Calculated properties

1. BaSc2ZrO6 [P4/mmm]: PBEsol E_form -2.98 eV per atom
2. RbPbI2Br [P4/mmm]: PBE+D3 V/N 47.4 Å³ per atom